Computed values

V2GaC MAX phase, Nb at the vanadium position (Nb_V), 1 of 16 replaced / HSE06 / N(E) within ~0.4 eV of E_F: 0.402 states/eV per atom
YPd2Sb (space group P63/mmc), neutral Sb-site vacancy (V_Sb), 32-atom supercell / r2SCAN+SOC / N(E) within ~0.4 eV of E_F: 0.537 states/eV per atom
NbCo2 (space group Fd-3m), In substituting for Nb, 1 in 8 / GGA-PBEsol / substitution energy E_sub: 0.57 eV
W2Mo2Co (space group Cm) / r²SCAN / mean atomic volume: 15.0 Å^3/atom
Pt4S3Se5 (space group Pm), 2D sheet, 1-layer / r2SCAN+D3(BJ) / formation energy from the elements: -0.37 eV/atom
KHgTlTe (space group F-43m) / TASK / CBM effective mass: 0.38 m_0
BaPd6Sb4 (space group P-6m2), neutral Sb-site vacancy (V_Sb) (6-fold site), 33-atom host supercell, chemical potentials taken from the elemental phases / GGA-PBEsol / E_form: 1.68 eV
Mg3Au (space group P31m), Ni substituting for Au, 1 in 18 / GGA-PBEsol / lattice parameter a: 8.034 angstrom / c-axis length: 8.443 angstrom / average distance from the impurity site to the 11 nearest atoms: 2.853 angstrom / change in cell volume per atom: -0.504 %